Computed values

crystal	space group	theory	remark	total magnetic moment per atom [μ_B/atom]
Mg4Pd5Be	Cmmm	DFT-r2SCAN	-	0.00
BaEuWO5	Pnma	DFT-r2SCAN	the magnetic order is undecided	0.88
LaBr2Cl	P21/m	r2SCAN+rVV10	-	0.00
Cs3Na2SnP3	Cmce	r2SCAN+rVV10	-	0.00
Ta6W5SnSb	P4mm	DFT-PBEsol	-	0.00
TlCoFe2Te3	P21/m	DFT-r2SCAN	-	1.01
Cd3(OH)2Cl4	R-3m	HSE06+D3	-	0.00
RbTa2O5F	I-4m2	DFT-r2SCAN	-	0.00
Cu3PSe3S	Cm	HSEsol	-	0.00
Ni5MnO6	C2/m	r2SCAN+U	the magnetic order is undecided	0.00
Ag8CuMg15Ga7TiS32	P1	r2SCANh	-	0.00
Hf3TiN4	R-3m	DFT-r2SCAN	-	0.00
Ga4SeS3	P63/mmc	r2SCAN+rVV10	-	0.00
Li4Ba6Mg2NF17	Cmmm	DFT-r2SCAN	-	0.00
RbTi4N5	R-3m	DFT-r2SCAN	-	0.00
Be4Nb4N7	P63/m	DFT-r2SCAN	-	0.00
YBi2Mn3O11	Pn-3	DFT-HSE06	the magnetic order is undecided	0.47
RbIrSe2	R-3m	r2SCAN+rVV10	-	0.00
Rb2Na	P63/mmc	r2SCAN+rVV10	-	0.02
VRuBe2	I4/mmm	DFT-r2SCAN	-	0.00
CsPa3O2N4	P-3m1	r2SCAN+rVV10	-	0.00
Ni17B8	Fm-3m	revTPSS	-	0.00
Pt2Si	I4/mmm	r2SCAN+rVV10	-	0.00
Li5CoN3	C2221	DFT-r2SCAN	-	0.00
CeTh7O16	Fmmm	DFT-r2SCAN	-	0.00
Cu2SiSe3	Cc	HSEsol	-	0.00
Y6Co2Zn	Immm	DFT-r2SCAN	the magnetic order is undecided	0.00
W2NiPt3	Pmma	DFT-r2SCAN	-	0.00
TiSi9C10	P-4m2	r2SCAN+rVV10	-	0.00
InGa7O11F2	C2/m	r2SCAN+rVV10	-	0.00
NiPt2	Pnma	DFT-r2SCAN	-	0.54
Ir2Pt2Cu	P-3m1	DFT (LDA)	-	0.00